DFT results

MnFe6CoB4 (space group Cmm2), neutral Mn-on-B antisite (next to 2 B, 2 Co, 4 Fe and 2 Mn), 36-atom cell, from the pure elements by r2SCAN (remark: doubtful) -> formation enthalpy 3.0 eV
Cu9ZnGa2 (space group P4/mmm), neutral zinc-on-copper antisite defect (Zn_{Cu}) (site 1 of 4), 48-atom cell, from the pure elements by SOGGA (remark: doubtful: it includes the strain energy of another functional's geometry) -> formation enthalpy -0.1 eV
Sr3Bi2S4Te2 (space group R-3m), neutral sulfur vacancy defect (Vac_{S}) (next to 6 Sr), 33-atom cell, from the pure elements by optB88-vdW (remark: doubtful: it includes the strain energy of another functional's geometry) -> formation enthalpy 5.7 eV
Fe2B2O5 (space group P-1), neutral oxygen vacancy defect (Vac_{O}) (site 2 of 5), 36-atom cell, from the pure elements by PBEsol -> formation enthalpy 5.2 eV
Ni3Si (space group I4/mmm), neutral silicon vacancy defect (Vac_{Si}), 32-atom cell, Ni-rich by MACE-MPA-0 (machine-learned potential) -> formation enthalpy 1.6 eV
AuSn3Te4 (space group R3m), neutral C interstitial, 32-atom cell, from the pure elements by r2SCAN -> formation enthalpy 4.1 eV
LaF2I (space group R-3m), neutral La vacancy, 32-atom cell, from the pure elements by LDA (remark: doubtful: it includes the strain energy of another functional's geometry) -> formation enthalpy 10.3 eV
Ga3AlP3As (space group Pmm2), neutral As vacancy, 32-atom cell, from the pure elements by LDA (remark: doubtful: it includes the strain energy of another functional's geometry) -> formation enthalpy 3.4 eV
EuTa2O6 (space group P4/mmm), neutral tantalum-on-europium antisite defect (Ta_{Eu}), 36-atom cell, from the pure elements by HSE06 (remark: doubtful: it includes the strain energy of another functional's geometry) -> formation enthalpy 7.1 eV
La2Rh3Au (space group R-3m), neutral rhodium vacancy defect (Vac_{Rh}), 24-atom cell, from the pure elements by r2SCAN -> formation enthalpy 1.9 eV
Mg6Ag5Sn (space group C2/m), neutral silver vacancy defect (Vac_{Ag}) (site 3 of 3), 24-atom cell, from the pure elements by r2SCAN+rVV10 (remark: doubtful: it includes the strain energy of another functional's geometry) -> formation enthalpy 0.6 eV
CsAgCl3 (space group I4/mmm), neutral Cl vacancy (5-fold site), 40-atom cell, from the pure elements by r2SCAN+SOC (remark: doubtful) -> formation enthalpy 0.8 eV
MgAl2Se4 (space group I-4), neutral interstitial selenium (Se_{i}), 56-atom cell, from the pure elements by LDA (remark: doubtful: it includes the strain energy of another functional's geometry) -> formation enthalpy 1.2 eV
MnRh2In (space group P4/mmm), neutral indium-on-rhodium antisite defect (In_{Rh}), under -1% of biaxial strain in the (001) plane, 32-atom cell, from the pure elements by MACE-MPA-0 (machine-learned potential) -> formation enthalpy 1.6 eV
UNI, neutral iodine vacancy defect (Vac_{I}) in a sheet, 24-atom cell, from the pure elements by PBEsol -> formation enthalpy 2.9 eV
InAl3P3As (space group R3m), neutral phosphorus vacancy defect (Vac_{P}) (next to 1 Al and 3 In), 32-atom cell, from the pure elements by HSE06 (remark: doubtful: it includes the strain energy of another functional's geometry) -> formation enthalpy 2.7 eV
Mo4Cr3 (space group P6/mmm), neutral molybdenum vacancy defect (Vac_{Mo}) (14-fold site), 28-atom cell, Cr-rich by LDA (remark: doubtful: it includes the strain energy of another functional's geometry) -> formation enthalpy 3.4 eV
Sn2AsTe (space group P-3m1), neutral tin vacancy defect (Vac_{Sn}) (next to 6 As), 36-atom cell, from the pure elements by MACE-MPA-0 (machine-learned potential) -> formation enthalpy 1.0 eV
La2YLuO6 (space group R3), neutral O vacancy (site 1 of 2), 30-atom cell, from the pure elements by HSE06 -> formation enthalpy 6.6 eV
Zr2Ti2GeSi (space group P4mm), neutral interstitial argon atom (Ar_{i}), 24-atom cell, from the pure elements by LAK (remark: doubtful: it includes the strain energy of another functional's geometry) -> formation enthalpy 8.1 eV
TaWSSe3 (space group P3m1), neutral tantalum vacancy defect (Vac_{Ta}) (next to 6 Se), 36-atom cell, from the pure elements by HSE06 (remark: doubtful: it includes the strain energy of another functional's geometry) -> formation enthalpy 5.0 eV
Sc2Pt4AlGe (space group Amm2), neutral aluminum-on-platinum antisite defect (Al_{Pt}) (next to 2 Al, 1 Ge, 4 Pt and 4 Sc), 24-atom cell, from the pure elements by PBEsol -> formation enthalpy 1.0 eV
ZrRhAs (space group F-43m), neutral interstitial rhodium (Rh_{i}), 24-atom cell, from the pure elements by AM05 (remark: doubtful: it includes the strain energy of another functional's geometry) -> formation enthalpy 1.8 eV
Mg2NiIn8 (space group P4/mmm), neutral interstitial boron atom (B_{i}), 33-atom cell, from the pure elements by PET-OMat-S (machine-learned potential) -> formation enthalpy 1.6 eV